Calculations on orthorhombic Nb2SnPb3 (Fdd2) with optB88-vdW (remark: doubtful: it includes the strain energy of another functional's geometry) yield a NbSn2–NbPb2 mixing energy (Fddd endmembers as reference) of 7.357 meV atom⁻¹.